- (101)-oriented tetragonal LaAuBi<sub>2</sub> surface in P4/nmm, outermost layer Bi, subsurface AuBi: r²SCAN+rVV10 outward relaxation of surface Bi atoms relative to the slab center 0.01 angstrom
- (11-1)-oriented monoclinic Mg<sub>2</sub>Cd<sub>2</sub>Te<sub>3</sub>Se surface in C2, outermost layer MgCdTeSe, subsurface Mg, from the bulk band edges: r²SCAN+rVV10 EA 3.75 eV
- Ca2Rh5B4 in Fmmm, (010) surface, ending in Ca2Rh over 2 B: r2SCAN work function Φ 3.70 eV
- YP5 in P21/m, (10-1) surface, ending in 2 P over YP2: r2SCAN tensile surface stress τ averaged over in-plane directions 0.4 N/m
- monoclinic hafnium(IV) oxide in P2<sub>1</sub>/c, N<sub>O</sub>-Mg<sub>Hf</sub> associate: HSE06 (remark: the host may rearrange around Mg_Hf–N_O(+5); Mg_Hf–N_O(+5) may not be converged; the host may rearrange around Mg_Hf(+2); the host may rearrange around N_O(+6); N_O(+6) may not be converged) pair binding energy (Fermi level at the host's own trapped hole's level, positive = bound) 1.35 eV
- (001)-oriented tetragonal Fe<sub>3</sub>CoAl<sub>4</sub> surface in P4/mmm, outermost layer Fe, subsurface Al and Co: r2SCAN work function Φ 4.32 eV
- Ag3TaS4 in P-43m, Ni on Ta's site: DD-RSH-CAM (remark: further charges may be stable) transition level ε(0/-1) measured from the VBM 0.74 eV, transition level ε(0/-1) measured down from the CBM 2.98 eV, transition level ε(-1/-2) measured from the VBM 2.37 eV, transition level ε(-1/-2) measured down from the CBM 1.35 eV, transition level ε(-2/-3) measured from the VBM 2.77 eV, transition level ε(-2/-3) measured down from the CBM 0.95 eV
- Cr<sub>0.5</sub>Ti<sub>1.5</sub>GeC in P6<sub>3</sub>/mmc, random mixed crystal: r2SCAN ΔE<sub>f</sub> -0.66 eV atom⁻¹
- (110)-oriented monoclinic CuBSe<sub>2</sub> surface in C2/m, outermost layer a half layer of Cu, subsurface Se: r2SCAN work function Φ 5.20 eV
- (10-1)-oriented triclinic Ba<sub>2</sub>BiO<sub>4</sub> surface in P1, outermost layer a half layer of BiO<sub>2</sub>, subsurface Ba, from the bulk band edges: r2SCAN E<sub>vac</sub> − E<sub>VBM</sub> 3.06 eV
- (103)-oriented tetragonal CaNi<sub>2</sub>P<sub>2</sub> surface in I4/mmm, outermost layer Ni, subsurface P: r2SCAN tensile surface stress τ averaged over in-plane directions 0.8 N/m
- (001)-oriented monoclinic Ag<sub>2</sub>Mg<sub>2</sub>SeO<sub>6</sub> surface in C2/m, outermost layer a half layer of Ag, subsurface 3 O, from the bulk band edges: r2SCAN E<sub>vac</sub> − E<sub>VBM</sub> 3.38 eV
- ferroelectric lithium metatantalate, point defect W<sub>Li</sub>: HSE06 transition level ε(+5/+4) measured from the VBM 3.01 eV, transition level ε(+5/+4) measured down from the CBM 2.40 eV, transition level ε(+4/+3) measured from the VBM 3.34 eV, transition level ε(+4/+3) measured down from the CBM 2.06 eV, transition level ε(+3/+2) measured from the VBM 3.71 eV, transition level ε(+3/+2) measured down from the CBM 1.69 eV
- 3R delafossite YCuO<sub>2</sub>, point defect H<sub>i</sub>: r²SCAN with HSE06 band edges transition level ε(+1/0) measured from the VBM 1.38 eV, transition level ε(+1/0) measured down from the CBM 2.53 eV, transition level ε(0/-1) measured from the VBM 2.29 eV, transition level ε(0/-1) measured down from the CBM 1.63 eV
- monoclinic Ag<sub>2</sub>MgSiSe<sub>3</sub>S in Cm, point defect V<sub>Ag</sub>: HSE06 transition level ε(0/-1) measured from the VBM 0.16 eV, transition level ε(0/-1) measured down from the CBM 1.74 eV
- theta-aluminum(III) oxide in C2/m, H<sub>i</sub>-H<sub>i</sub> associate: HSE06 pair binding energy (E<sub>F</sub> at the VBM, positive = bound) -0.44 eV, pair binding energy (E<sub>F</sub> at midgap, positive = bound) -0.44 eV, pair binding energy (E<sub>F</sub> at the CBM, positive = bound) -0.10 eV, pair binding energy (neutral pair from neutral constituents, positive = bound) 3.49 eV
- monoclinic strontium selenite (SrSeO<sub>3</sub>) in P2<sub>1</sub>/m, point defect H<sub>i</sub>: r²SCAN with HSE06 band edges free-to-bound emission linewidth at 300 K (hole capture in charge state -1) 0.65 eV
- Ho5Sb3 in P63/mcm, (0001) surface, ending in Ho3Sb3 over 2 Ho: r²SCAN+rVV10 work function Φ 3.67 eV
- (001)-oriented tetragonal La<sub>2</sub>Ni<sub>4</sub>GaSb<sub>3</sub> surface in P-4m2, outermost layer a half layer of La, subsurface Ni and, on the other side, outermost layer a half layer of La, subsurface Sb: r2SCAN mean E<sub>surf</sub> 1.44 J m⁻², tensile surface stress averaged over both faces and all in-plane directions 0.6 N/m
- L12 CoPt<sub>3</sub>: r2SCAN modulus of the Co atomic spin moment with SO coupling 2.28 μ_B, modulus of the Pt atomic spin moment with SO coupling 0.29 μ_B, spin contribution to the total magnetic moment with SOC 3.03 μB per formula unit
- zircon (ZrSiO<sub>4</sub>), point defect F<sub>O</sub>: r²SCAN with HSE06 band edges zero-phonon transition energy for hole capture by the q = 0 defect 5.27 eV, Franck–Condon relaxation energy on hole trapping by the 0 charge state 0.82 eV, average phonon energy ⟨ħω⟩ for hole trapping at a defect of charge 0 92 meV, lower bound on the electron–phonon coupling strength (Huang–Rhys S) for hole capture at defect charge 0 8.9, classical barrier for nonradiative hole capture in charge state 0 6.08 eV, luminescence band maximum for radiative capture of a hole by the defect with charge 0 4.46 eV
- (100)-oriented orthorhombic MgZn<sub>2</sub>S<sub>3</sub> surface in Imm2, outermost layer MgZn<sub>2</sub>S<sub>3</sub>, subsurface MgZn<sub>2</sub>S<sub>3</sub>: r2SCAN tensile surface stress τ averaged over in-plane directions 0.2 N/m
- (110)-oriented cubic MnCu<sub>4</sub>Sn surface in F-43m, outermost layer MnCu<sub>2</sub>Sn, subsurface 2 Cu: r2SCAN work function Φ 4.40 eV
- zinc-blende cadmium(II) telluride, V<sub>Cd</sub>-P<sub>Te</sub> associate: r2SCAN (remark: the host may rearrange around P_Te–v_Cd(+1); the host may rearrange around P_Te–v_Cd(-1); P_Te–v_Cd can rearrange into a lower defect) transition level ε(+1/-1) measured from the VBM 0.34 eV
- (021)-oriented orthorhombic TlCuHfS<sub>3</sub> surface in Cmcm, outermost layer Cu, subsurface S, from the bulk band edges: HSE06 E<sub>vac</sub> − E<sub>VBM</sub> 5.10 eV
- (001)-oriented defect-spinel dialuminum trisulfide surface, outermost layer 2 S, subsurface 2 Al, from the bulk band edges: r2SCAN E<sub>vac</sub> − E<sub>VBM</sub> 6.13 eV
- monoclinic IrSb<sub>2</sub> in P2<sub>1</sub>/c, point defect H<sub>i</sub>: r²SCAN with HSE06 band edges (remark: further charges may be stable) transition level ε(+1/-1) measured from the VBM 0.63 eV, transition level ε(+1/-1) measured down from the CBM 0.13 eV
- (20-1)-oriented monoclinic LiMo<sub>2</sub>SbO<sub>8</sub> surface in C2/c, outermost layer O, subsurface a half layer of Sb and 2 O, from the bulk band edges: HSE06 E<sub>vac</sub> − E<sub>VBM</sub> 7.58 eV
- tetragonal PZT 25/75 (Pb<sub>4</sub>ZrTi<sub>3</sub>O<sub>12</sub>) in I4mm, point defect Pb<sub>Zr</sub>: r²SCAN with HSE06 band edges transition level ε(0/-2) measured from the VBM 1.86 eV, transition level ε(0/-2) measured down from the CBM 1.47 eV
- (001)-oriented monoclinic Ti<sub>3</sub>NbO<sub>8</sub> surface in P2/m, outermost layer O, subsurface Nb and, on the other side, outermost layer O, subsurface Ti: r²SCAN+U mean E<sub>surf</sub> 1.03 J m⁻², tensile surface stress averaged over both faces and all in-plane directions -0.5 N/m
- monoclinic Ca<sub>3</sub>Si<sub>8</sub>P<sub>14</sub> in P2<sub>1</sub>/c, point defect V<sub>P</sub>, crystallographic site 4e, x/a = 0.16, y/b = 0.55, z/c = 0.87: r²SCAN with HSE06 band edges (remark: further charges may be stable) unpaired electron count at charge +1 0.00, unpaired electron count at charge 0 1, unpaired electron count at charge -1 0.00
- 15R-carborundum, point defect P<sub>Si</sub>, 3a site at (0, 0, 0.27): HSE06 transition level ε(+1/0) measured from the VBM 2.81 eV, transition level ε(+1/0) measured down from the CBM 0.05 eV; vs expt.: SiC (6H, P63mc): defect level below the conduction band = 80 meV (for P, donor, shallowest level), defect level below the conduction band = 110 meV (for P, donor, cubic sites, electrical measurements)